{"formula": "ScRuZn5", "sg": "P4/mmm", "xc": "MS-PBEl", "remark": "doubtful: the differences between the cells may be largely numerical noise or rounding", "volume [Å³ per atom]": 16.8}
{"formula": "PtCo4Ni3", "sg": "P3m1", "xc": "HSE06 hybrid DFT", "formation energy [eV per atom]": -0.13}
{"formula": "Cr2FeGaN", "sg": "P4/mmm", "case": "(001) plane strained biaxially by +1.2%", "xc": "MACE-MPA-0 (machine-learned potential)", "energy relative to the unstrained cell [meV/atom]": 2.356, "mean in-plane stress, positive in tension [GPa]": 2.716}
{"formula": "ScHfCu4Ga2", "sg": "P4/mmm", "xc": "MACE-MPA-0 (machine-learned potential)", "formation energy [eV per atom]": -0.16}
{"formula": "Tl2SnF2Cl4", "sg": "C2/m", "xc": "rev-vdW-DF2", "mean electron effective mass [electron masses]": 0.82}
{"formula": "Nb6MoPd", "sg": "Cmmm", "xc": "r2SCAN meta-GGA", "density of states within about 0.4 eV of the Fermi level [states/eV per atom]": 0.787, "energy relative to the I4/mmm order [meV/atom]": -31.04}
{"formula": "Cs2PdCdBr6", "sg": "I4/mmm", "xc": "r2SCAN meta-GGA", "formation energy [eV per atom]": -1.38}
{"formula": "inverse Heusler Fe2CoSi", "xc": "optPBE-vdW", "elastic constant C12 [GPa]": 181.4, "elastic constant C44 [GPa]": 131.3, "largest spin moment on one atom [μB]": 2.619, "Poisson's ratio (Hill average)": 0.317, "longitudinal speed of sound in a polycrystal [km/s]": 6.701, "transverse speed of sound in a polycrystal [km/s]": 3.466}
{"formula": "IrGe", "sg": "Pnma", "case": "+5.4% shear strain between [100] and [001]", "xc": "r2SCAN meta-GGA", "density of states within about 0.2 eV of the Fermi level [states/eV per atom]": 0.503, "energy relative to the unstrained cell [meV/atom]": 11.61, "shear stress [GPa]": 4.138}
{"formula": "Li2GaMnSe4", "sg": "P2/m", "case": "opposite spins on successive (010) layers", "xc": "DFT-LDA", "remark": "doubtful: it includes the strain energy of another functional's geometry", "energy relative to the ferromagnetic start [meV per Mn atom]": 96.73}
{"formula": "GeC", "sg": "P3m1", "case": "at 6 GPa", "xc": "GFN1-xTB (tight binding)", "volume [Å³ per atom]": 12.0}
{"formula": "FeCo3", "sg": "I4/mmm", "xc": "r2SCAN meta-GGA", "density [g/cm³]": 8.739, "mean distance to the nearest neighbour [Å]": 2.496, "lattice constant a [Å]": 3.548, "lattice constant c [Å]": 7.024, "mean distance from the Co site to its 12 nearest neighbours [Å]": 2.500}
{"formula": "TaCr4Al3", "sg": "P4/mmm", "xc": "PET-OMat-S (machine-learned potential)", "bulk modulus [GPa]": 138}
{"formula": "Hf2TaSnS8", "sg": "P3m1", "xc": "r2SCAN-L", "remark": "doubtful: it includes the strain energy of another functional's geometry", "formation energy [eV per atom]": -1.29}
{"formula": "high-pressure clinoenstatite (MgSiO3)", "sg": "C2/c", "case": "+2% biaxial strain in the (100) plane, other dimensions held", "xc": "HSE06 hybrid DFT", "onset of strong absorption (10 per μm) [eV]": 7.833, "reflectance at 589 nm [%]": 5.518, "refractive index at 589 nm": 1.614, "extinction coefficient at 589 nm": 0.000, "refractive index at 193 nm": 1.785, "extinction coefficient at 193 nm": 0.004, "experiment": "unstrained MgSiO3 (enstatite): refractive index 1.65 (approximate average index)"}
{"formula": "Ga5As2Bi3", "sg": "I-4m2", "case": "on the lattice of Ga5As2Sb3", "xc": "DFT (PBEsol)", "density of states within about 0.2 eV of the Fermi level [states/eV per atom]": 0.066}